[transition-state theory on r2SCAN+rVV10] clean Ru(0001), reaction MoO2Cl2 → MoOCl2* + O* at a full inhibitor layer of pyridine (bound by pyridine → pyridine*; 2.5 per nm²), 1.57 nm² cell, gas at 10 Pa (remark: not checked against measurements; with estimated vibrations): log10(A / s⁻¹) for the reaction from the adsorbed state at 400 °C = 13.2, base-10 logarithm of the unimolecular rate constant from the adsorbed state in s⁻¹ at 400 °C = -2.4